HSE06 gives a neutral S-on-Te antisite (site 1 of 2) in Sn4SSeTe2 [P2/m] (under -1.5% of biaxial strain in the (001) plane (on the ordered crystal's own axes), 32-atom cell) a calculated largest gap near E$_F$ of 0.310 eV and a calculated energy separation between the highest filled and lowest empty states of 0.310 eV.